Formula & Space group & Case & Theory & Remark & Result \\
\hline
Y2Cr2CSi2 & C2/m & (100) surface, 8.5 Å film & r2SCAN & - & ⟨dNN⟩ 2.231 angstrom; film thickness t from the outermost nuclear positions 7.813 angstrom; minimum interatomic distance 1.856 angstrom \\
NbW & - & thin film exposing the (010) face, t_film ≈ 11 Å, surface ∥ parent {100}_cubic, outermost W → Mo & PBEsol & - & ⟨dNN⟩ 2.657 angstrom; thickness between the outermost atoms 9.732 angstrom; distance from a substituent to the closest unsubstituted atom of the slab 2.474 angstrom \\
Sr2Ag & Pnma & (001) surface, 11.1 Å film & r2SCAN & - & ⟨dNN⟩ 3.312 angstrom; film thickness t from the outermost nuclear positions 10.31 angstrom; minimum interatomic distance 3.246 angstrom \\
monoclinic Ta4Ti4W3 & No. 12 & (100) facet, 14.4 Å slab & r2SCAN & - & ⟨dNN⟩ 2.688 angstrom; film thickness t from the outermost nuclear positions 12.80 angstrom; minimum interatomic distance 2.582 angstrom \\
orthorhombic ordered AlP0.5As0.5 & No. 29 & (100) facet, 10.2 Å slab & HSE06 & - & ⟨dNN⟩ 2.342 angstrom; film thickness t from the outermost nuclear positions 8.907 angstrom; minimum interatomic distance 2.266 angstrom \\
monoclinic ordered Ta0.5Nb0.5Co & No. 11 & (010) facet, 7.8 Å slab & r2SCAN & - & ⟨dNN⟩ 2.420 angstrom; film thickness t from the outermost nuclear positions 5.921 angstrom; minimum interatomic distance 2.408 angstrom \\
tetragonal ordered GaAs0.8Sb0.2 & No. 119 & (100) facet, 4.1 Å slab & HSE06 & - & ⟨dNN⟩ 2.422 angstrom; film thickness t from the outermost nuclear positions 3.573 angstrom; minimum interatomic distance 2.393 angstrom \\
Mg3Ge2 & P43212 & (100) surface, 8.0 Å film & r2SCAN & - & ⟨dNN⟩ 2.695 angstrom; film thickness t from the outermost nuclear positions 7.700 angstrom; minimum interatomic distance 2.594 angstrom \\
MnP-type GeNi & - & (001) facet, 5.7 Å slab & r2SCAN & - & ⟨dNN⟩ 2.323 angstrom; film thickness t from the outermost nuclear positions 4.559 angstrom; minimum interatomic distance 2.309 angstrom \\
orthorhombic CuHf2Si4 & No. 63 & (001) facet, 7.3 Å slab & PBEsol & - & ⟨dNN⟩ 2.470 angstrom; film thickness t from the outermost nuclear positions 5.712 angstrom; minimum interatomic distance 2.261 angstrom \\
rhombohedral LiNbO2 & No. 160 & (11-20) facet, 8.7 Å slab & HSE06 & - & ⟨dNN⟩ 1.990 angstrom; film thickness t from the outermost nuclear positions 7.139 angstrom; minimum interatomic distance 1.896 angstrom \\
RbNaS & P4/nmm & (100) surface, 11.6 Å film & HSE06 & - & ⟨dNN⟩ 2.912 angstrom; film thickness t from the outermost nuclear positions 9.611 angstrom; minimum interatomic distance 2.633 angstrom \\
trigonal BiIn2NiPd & No. 156 & (11-20) facet, 4.5 Å slab & r2SCAN & - & ⟨dNN⟩ 2.633 angstrom; film thickness t from the outermost nuclear positions 3.485 angstrom; minimum interatomic distance 2.597 angstrom \\
Ba4Rh2AuZn & P-6m2 & (11-20) surface, 9.0 Å film & r2SCAN & - & ⟨dNN⟩ 2.803 angstrom; film thickness t from the outermost nuclear positions 7.138 angstrom; minimum interatomic distance 2.429 angstrom \\
monoclinic Ag4Ge2La3Sn2 & No. 12 & (110) facet, 19.4 Å slab & r2SCAN & - & ⟨dNN⟩ 2.829 angstrom; film thickness t from the outermost nuclear positions 17.90 angstrom; minimum interatomic distance 2.563 angstrom \\
In2Ga2N3As & R3m & (11-20) surface, 7.1 Å film & r2SCAN & - & ⟨dNN⟩ 2.011 angstrom; film thickness t from the outermost nuclear positions 6.798 angstrom; minimum interatomic distance 1.849 angstrom \\
TaRh2 & Cmcm & (001) surface, 9.7 Å film & r2SCAN & - & ⟨dNN⟩ 2.635 angstrom; film thickness t from the outermost nuclear positions 7.831 angstrom; minimum interatomic distance 2.580 angstrom \\
tetragonal AuCo2Hf2 & No. 127 & (101) facet, 10.2 Å slab & r2SCAN & - & ⟨dNN⟩ 2.516 angstrom; film thickness t from the outermost nuclear positions 9.299 angstrom; minimum interatomic distance 2.384 angstrom \\
tetragonal AuMoV2 & No. 129 & (101) facet, 9.0 Å slab & r2SCAN & - & ⟨dNN⟩ 2.576 angstrom; film thickness t from the outermost nuclear positions 8.211 angstrom; minimum interatomic distance 2.401 angstrom \\
tetragonal GaNiTa & No. 107 & (110) facet, 12.1 Å slab & r2SCAN & - & ⟨dNN⟩ 2.481 angstrom; film thickness t from the outermost nuclear positions 10.51 angstrom; minimum interatomic distance 2.348 angstrom \\
cubic PuRu & No. 221 & (110) facet, 11.7 Å slab & PBEsol & doubtful & ⟨dNN⟩ 2.773 angstrom; film thickness t from the outermost nuclear positions 9.617 angstrom; minimum interatomic distance 2.625 angstrom \\
layered hexagonal MgMoN2 & - & (11-20) facet, 5.8 Å slab & r2SCAN & - & ⟨dNN⟩ 1.985 angstrom; film thickness t from the outermost nuclear positions 4.389 angstrom; minimum interatomic distance 1.875 angstrom \\
CoAuIn & P3m1 & (11-20) surface, 4.4 Å film & PBEsol & - & ⟨dNN⟩ 2.538 angstrom; film thickness t from the outermost nuclear positions 3.139 angstrom; minimum interatomic distance 2.280 angstrom \\
rhombohedral CI2Y2 & No. 166 & two-dimensional structure, 2 layers thick & HSE06+D3 & - & ⟨dNN⟩ 2.780 angstrom; thickness between the outermost atoms 17.57 angstrom; average interlayer distance d 10.66 angstrom \\